At the r2SCAN+rVV10 level, C4H12N2S2Zn (space group C2/c) shows an energy separation ΔE to the next valence band of 0.00 eV.